compound	space group	system	method	remark	result
HfTaNbN3	P21/m, monoclinic	-1.6% uniaxial strain along [100]	PET-OMat-S (machine-learned potential)	-	energy relative to the unstrained cell 2.508 meV/atom; uniaxial stress, positive in tension -4.343 GPa
FeCoB2	Pmn21, orthorhombic	+3% uniaxial strain along [010]	CHGNet 0.3.0 (machine-learned potential)	-	energy relative to the unstrained cell 2.972 meV/atom; uniaxial stress, positive in tension 3.859 GPa
Ge5Si7	P3m1, trigonal	-1% uniaxial strain along [1-100]	GFN1-xTB (tight binding)	-	energy relative to the unstrained cell 0.829 meV/atom; uniaxial stress, positive in tension -1.119 GPa
Ba2YGaS5	Cmc21, orthorhombic	-0.5% biaxial strain in the (010) plane	PBEsol	-	energy relative to the unstrained cell 0.308 meV/atom; mean in-plane stress, positive in tension -0.375 GPa
NaTaN2	R-3m, rhombohedral	+1.5% biaxial strain in the (0001) plane	PET-OMat-S+D3(BJ) (machine-learned potential)	-	energy relative to the unstrained cell 7.925 meV/atom; mean in-plane stress, positive in tension 7.038 GPa
GaAlNP	Pmm2, orthorhombic	+1% biaxial strain in the (001) plane	PBEsol	-	energy relative to the unstrained cell 1.513 meV/atom; mean in-plane stress, positive in tension 1.670 GPa
Fe2Co3Pt	Cmmm, orthorhombic	-0.8% biaxial strain in the (100) plane	EAM (force field)	-	energy relative to the unstrained cell 1.852 meV/atom; mean in-plane stress, positive in tension -3.308 GPa
Ba2ZrSnO6	Fm-3m, cubic	+1% biaxial strain in the (001) plane	PBE	-	energy relative to the unstrained cell 2.431 meV/atom; mean in-plane stress, positive in tension 2.798 GPa
Ti4CN3	Cmmm	+0.5% biaxial strain in the (100) plane	GFN1-xTB (tight binding)	-	energy relative to the unstrained cell 0.784 meV/atom; mean in-plane stress, positive in tension 2.107 GPa
Cd4Zn4STe7	Cm, monoclinic	+2% biaxial strain in the (100) plane	PBE	-	energy relative to the unstrained cell 4.508 meV/atom; mean in-plane stress, positive in tension 1.132 GPa
Co3NiSi8	C2/m, monoclinic	+1% biaxial strain in the (001) plane	SevenNet-0 (machine-learned potential)	-	energy relative to the unstrained cell 0.516 meV/atom; mean in-plane stress, positive in tension 0.697 GPa
1T-HfSe2	-	+3% biaxial strain in the (0001) plane, other dimensions held	PBE+rVV10L	-	energy relative to the unstrained cell 18.20 meV/atom; mean in-plane stress, positive in tension 3.608 GPa
NbW2Si6	Fmmm	+2% uniaxial strain along [001], other dimensions held	CHGNet 0.3.0 (machine-learned potential)	-	energy relative to the unstrained cell 3.992 meV/atom; uniaxial stress, positive in tension 4.422 GPa
pyrochlore Y2Mn2O7	-	+1.5% biaxial strain in the (001) plane, other dimensions held	SevenNet-l3i5 (machine-learned potential)	-	energy relative to the unstrained cell 6.719 meV/atom; mean in-plane stress, positive in tension 6.046 GPa
Pb2SnO4	P42/mbc, tetragonal	-2.4% biaxial strain in the (100) plane	CHGNet 0.3.0 (machine-learned potential)	-	energy relative to the unstrained cell 1.099 meV/atom; mean in-plane stress, positive in tension -0.979 GPa
MnFeCo2Ni4	Pmm2, orthorhombic	+1.5% shear strain between [010] and [001]	MEAM (force field)	-	energy relative to the unstrained cell 0.720 meV/atom; shear stress 1.365 GPa
ScAlN2	R-3m, rhombohedral	+1% biaxial strain in the (10-10) plane, other dimensions held	MACE-MPA-0 (machine-learned potential)	-	energy relative to the unstrained cell 3.526 meV/atom; mean in-plane stress, positive in tension 5.528 GPa
InAlO3	P63/mmc, hexagonal	+2% biaxial strain in the (10-10) plane	PBE	-	energy relative to the unstrained cell 7.955 meV/atom; mean in-plane stress, positive in tension 5.557 GPa
hcp Cu	-	+3% uniaxial strain along [11-20], other dimensions held	MACE-MPA-0 (machine-learned potential)	-	energy relative to the unstrained cell 6.076 meV/atom; uniaxial stress, positive in tension 5.111 GPa
PtSn4	Ccce, orthorhombic	+3% uniaxial strain along [001], other dimensions held	PBEsol	doubtful: the k-mesh, or the interpolation on it, may be too coarse	energy relative to the unstrained cell 8.275 meV/atom; uniaxial stress, positive in tension 3.738 GPa
cuprite (Cu2O)	-	+2.25% shear strain between [001] and [110]	rigid-ion Morse (force field)	-	energy relative to the unstrained cell 0.405 meV/atom; shear stress 0.436 GPa
Sn2SSe	-	2D sheet, +1.2% uniaxial strain along a shortest lattice vector	SCAN	-	energy relative to the unstrained cell 0.737 meV/atom; uniaxial stress, positive in tension 0.427 N/m
Bi2WO6	Aea2, orthorhombic	-1.6% uniaxial strain along [001]	SevenNet-0 (machine-learned potential)	-	energy relative to the unstrained cell 1.489 meV/atom; uniaxial stress, positive in tension -2.106 GPa
C54 TiSi2	Fddd, orthorhombic	-0.8% biaxial strain in the (010) plane	PBEsol	doubtful: it includes the strain energy of another functional's geometry	energy relative to the unstrained cell -2.575 meV/atom
Hg2SeTe	R3m, rhombohedral	-2% uniaxial strain along [0001]	Stillinger-Weber (force field)	-	energy relative to the unstrained cell 1.993 meV/atom; uniaxial stress, positive in tension -1.010 GPa
BaCaTi2O6	Fm-3m, cubic	+1.5% biaxial strain in the (111) plane, other dimensions held	rigid-ion Morse (force field)	-	energy relative to the unstrained cell 6.892 meV/atom; mean in-plane stress, positive in tension 5.843 GPa
InGa3S4	P3m1, trigonal	+2% biaxial strain in the (0001) plane	PET-MAD-S 1.6+D3(BJ) (machine-learned potential)	-	energy relative to the unstrained cell 7.253 meV/atom; mean in-plane stress, positive in tension 2.463 GPa
Sr2ZrVO6	P4/mmm, tetragonal	+1.5% biaxial strain in the (001) plane	WC	doubtful: it includes the strain energy of another functional's geometry	energy relative to the unstrained cell 15.55 meV/atom
CaZn2Cu3	Cmmm, orthorhombic	-1.5% uniaxial strain along [100]	PW91	-	energy relative to the unstrained cell 1.175 meV/atom; uniaxial stress, positive in tension -1.521 GPa
Mg3GaAlO6	R3m, rhombohedral	+1.5% uniaxial strain along [0001]	PBE	-	energy relative to the unstrained cell 1.594 meV/atom; uniaxial stress, positive in tension 3.053 GPa
Ga4SbP3As2	Cm	+2% biaxial strain in the (001) plane	SevenNet-0 (machine-learned potential)	doubtful: it relaxed to a cell whose proportions differ from the given one's by over 8%	energy relative to the unstrained cell 4.710 meV/atom; mean in-plane stress, positive in tension 1.619 GPa
KRbAu2	Fm-3m, cubic	-2.4% biaxial strain in the (001) plane, other dimensions held	MACE-MPA-0 (machine-learned potential)	-	energy relative to the unstrained cell 3.701 meV/atom; mean in-plane stress, positive in tension -0.765 GPa